- beta-Si3N4 (0001) with 6.0 OH and 6.0 NH groups per nm², reaction OH* + EtOH → OEt* + H2O (EtOH = ethanol), surface cell area 1.50 nm², p = 10 Pa: transition-state theory on ωB97M-V//r2SCAN+rVV10 (remark: r2SCAN+rVV10 missed its lab check on sticking probabilities; the slab has a lower form) k_B T² d ln k/dT for the reaction from the adsorbed state at 250 °C 2.19 eV, lg(k/s⁻¹) for the reaction starting from the adsorbed state, 250 °C -9.1, decadic logarithm of the reverse reaction rate constant, k in s⁻¹, at 250 °C -7.5, decadic logarithm of the reaction probability per incident molecule at 250 °C -19.5
- baddeleyite-type hafnium oxide, complex formed by a vacancy on the oxygen sublattice and silicon on the hafnium site, charge +1, spin 1/2, on the O site with 3 Hf at a mean 2.08 Å, about C1 symmetry, nucleus: Hf with 6 O at 2.02 to 2.29 Å, 3.8 Å from the atom with the most spin: PBEsol on HSE06 geometries (remark: this charge is never the stable one) Voronoi spin population of the atom 0.281 electrons